Simulation summary

Within r²SCAN on HSE06 geometries, H in an interstitial position paired with N incorporated on the As sublattice in zinc-blende gallium arsenide (charge 0, spin 1/2, about C3v symmetry, nucleus: As with 4 Ga at 2.45 Å, 6.08 Å from the atom with the most spin, mean of 3 alike) is found to have a ⁷⁵As NQCC of -3.58 MHz and a Voronoi spin population of the atom of 0.020 electrons.